Calculated properties

At the SevenNet-l3i5 (machine-learned potential) level, In₃RuIr₂Mg₃ (P6̄2m) shows a lowest optical-branch frequency at the BZ center (negative for an imaginary mode) of 55.20 cm⁻¹.

According to PBEsol, InLaTe (P4/nmm) has a lowest optical-branch frequency at the BZ center (negative for an imaginary mode) of 43.23 cm⁻¹.

According to PBEsol, Pb₃BeS₄ (I4̄2m) has a lowest optical-branch frequency at the BZ center (negative for an imaginary mode) of -53.38 cm⁻¹.

According to HSE06, Pb₂PtCaO₆ (Cmmm) (+1.5% uniaxial strain along [100]) has a lowest optical-branch frequency at the BZ center (negative for an imaginary mode) of 71.12 cm⁻¹.

At the HSE06 level, ditungsten boride (I4/mcm) (+3% uniaxial strain along [100]) shows a lowest optical-branch frequency at the BZ center (negative for an imaginary mode) of -93.34 cm⁻¹.

At the SevenNet-l3i5 (machine-learned potential) level, Pt₂MnNb (I4/mmm) (remark: not the ground state) shows a lowest optical-branch frequency at the BZ center (negative for an imaginary mode) of 83.20 cm⁻¹.

According to r²SCAN, TiPbK₂Te₄ (P2/m) (remark: doubtful) has a lowest optical-branch frequency at the BZ center (negative for an imaginary mode) of -61.23 cm⁻¹.

At the PET-OMat-S (machine-learned potential) level, GaIr₂Ti (Fm3̄m) shows a lowest optical-branch frequency at the BZ center (negative for an imaginary mode) of 83.73 cm⁻¹.

At the r²SCAN level, In₂CuAgAu₂ (C2) shows a lowest optical-branch frequency at the BZ center (negative for an imaginary mode) of 26.27 cm⁻¹.

According to r²SCAN+D3(BJ), GaBr₂I (P1̄) has a lowest optical-branch frequency at the BZ center (negative for an imaginary mode) of 28.00 cm⁻¹.

At the PET-OMAD-S (machine-learned potential) level, Sn₃Ge₂C (I4̄m2) (-2% uniaxial strain along [001]) shows a lowest optical-branch frequency at the BZ center (negative for an imaginary mode) of 43.05 cm⁻¹.

At the optB88-vdW level, ordered InTe₀.₅Se₀.₅ (P4mm) shows a lowest optical-branch frequency at the BZ center (negative for an imaginary mode) of 35.87 cm⁻¹.

At the PBEsol level, GaYCu₂Se₄ (I4̄2m) shows a lowest optical-branch frequency at the BZ center (negative for an imaginary mode) of 32.57 cm⁻¹.

At the HSE06+D3(BJ) level, copper metasilicate (Pmma) (+0.5% biaxial strain in the (001) plane) (remark: not the ground state) shows a lowest optical-branch frequency at the BZ center (negative for an imaginary mode) of 47.40 cm⁻¹.

At the HISS level, Zn₂CdSe₃ (P3m1) (at 3 GPa) shows a lowest optical-branch frequency at the BZ center (negative for an imaginary mode) of 37.35 cm⁻¹.

According to PET-OMAD-S+D3(BJ) (machine-learned potential), Ga₅InBAs₇ (R3m) (+3% uniaxial strain along [0001], other dimensions held) has a lowest optical-branch frequency at the BZ center (negative for an imaginary mode) of 28.13 cm⁻¹.